Computed values

formula  symmetry  case  functional  remark  work function Φ [eV]
inverse Heusler Mn2CoSi  F-43m  (110) surface, 7.9 Å film  r²SCAN  doubtful  4.61